Computed values

trigonal Mg₃Nb₆O₁₁ (space group P3̄m1), +0.75% biaxial strain in the (10-10) plane by LC-ωPBE -> calculated smallest direct gap 6.759 eV
trigonal In₂AgAu₃Sn₃ (space group P3m1) by PET-OMat-S (machine-learned potential) -> bulk modulus 60 GPa
PdNi6In3Sn2 (space group P-3m1) by SevenNet-l3i5 (machine-learned potential) (remark: without LO-TO splitting) -> top optical phonon 206 cm-1
tetragonal GaSnBi (space group I4mm), +1% biaxial strain in the (100) plane by rev-vdW-DF2 -> density of states within about 0.2 eV of the Fermi level 0.524 states/eV per atom, mean Fermi velocity 10.48 10⁵ m/s